## VOBr (space group No. 59)
r²SCAN+U+rVV10 results
incompressibility: 44 GPa

## Bi2SF4 (space group No. 136)
r2SCAN results
incompressibility: 108 GPa

## CaMgTi2O6 (space group C2/c)
r2SCAN results
CBM effective mass: 16.00 m_0

## Zr6C5O (space group No. 12)
r2SCAN results
imaginary part of the dielectric constant due to interband transitions at 3 eV: 8.9
imaginary part of the dielectric constant due to interband transitions at 5 eV: 10

## Y2CuS4 (space group P21/c)
r2SCAN results
copper electric field gradient (Vzz): 4.41 ×10²¹ V/m²
Cu quadrupolar asymmetry parameter ηQ: 0.83
magnitude of CQ(Cu): 23.5 MHz
maximum copper nuclear quadrupole resonance (NQR) frequency: 13.0 MHz

## GeSeBr2 (space group No. 52)
r²SCAN+rVV10 results
ΔHf: -0.5 eV per atom

## Ti5Mn4Au (space group No. 123)
r2SCAN results
d ln M/d ln V: 7.64
inverse volume compressibility: 92.8 GPa

## La3CoSn (space group No. 2)
r2SCAN results
Drude plasma energy ħΩ_p: 2.09 eV
rms band velocity at the Fermi level: 2.44 ×10⁵ m/s
bulk resistivity × electron mean free path: 29.7 ×10⁻¹⁶ Ω m²
minimum plasma frequency: 1.76 eV
maximum plasma frequency: 2.36 eV
product of resistivity and electron mean free path along the most favourable axis: 23.7 ×10⁻¹⁶ Ω m²

## C10H10N6 (space group No. 2)
r²SCAN+rVV10 shifted to the HSE06 gap results
long-wavelength index of refraction: 1.73
high-frequency dielectric constant ε∞: 2.98
n(589 nm): 1.76
Δn(λ → ∞): 0.126
optical anisotropy Δn (589 nm): 0.134
Abbe value: 33

## OsBr2Cl8 (space group No. 12)
r²SCAN+rVV10 results
g(EF): 0.26 per eV per atom

## Ba3NdInS6 (space group No. 167)
HSE06 results
remark: 4f levels left out
calculated direct gap Eg^dir: 3.45 eV

## La5Ni2Pd5 (space group C2/m)
r2SCAN results
remark: metallic, and in good metals electrons carry most of the heat
bulk-to-shear modulus ratio: 5.04
longitudinal elastic wave velocity (vl): 3.49 km s⁻¹
shear-wave speed cs: 1.38 km s⁻¹
vm: 1.56 km s⁻¹
Debye temperature: 164 K
minimum phonon thermal conductivity: 0.43 W/(m·K)

## BaAu6Sn2 (space group No. 123)
r2SCAN results
ρλ figure of merit along the worst transport axis: 21.1 ×10⁻¹⁶ Ω m²

## SrAuGe2 (space group No. 63)
r2SCAN results
44 component of the elastic stiffness tensor in Voigt notation: 29.0 GPa
55 component of the elastic stiffness tensor in Voigt notation: 32.2 GPa
66 component of the elastic stiffness tensor in Voigt notation: 22.2 GPa

## Li4UTi3S8 (space group R-3m)
r2SCAN results
magnetic moment: 0.0 μB per atom

## LaMgRu (space group No. 12), 99Ru Mössbauer spectroscopy
r2SCAN results
isomeric shift of ruthenium referred to Ru metal: -0.04 mm/s
Ru quadrupole interaction eQV_zz: 1.00 mm/s
ruthenium electric field gradient (Vzz): 12.9 ×10²¹ V/m²
Ru quadrupolar asymmetry parameter ηQ: 0.11